Calculated properties

When a neutral interstitial hydrogen atom (Hᵢ) in Mo₂NbCN₂ in P3m1 (relative to the pure elements, supercell of 24 atoms) is calculated with DFT-PBEsol (remark: doubtful: it includes the strain energy of another functional's geometry), the formation energy E_f is 0.71 eV. When a neutral nitrogen vacancy defect (VN) (site 1 of 8) in GeSi₅N₈ in Pm (relative to the pure elements, supercell of 28 atoms) is calculated with LAK (remark: doubtful: it includes the strain energy of another functional's geometry), the formation energy E_f is 5.74 eV. We ran DFT-PBEsol on a neutral Ta vacancy in TaNbCo4 in F-43m (24-atom cell, from the pure elements) and found that its formation energy E_f is 2.60 eV. When a neutral magnesium vacancy defect (VMg) in ZnMgSe₂ in R3̄m (relative to the pure elements, supercell of 28 atoms) is calculated with DFT-r2SCAN, the formation energy E_f is 4.03 eV.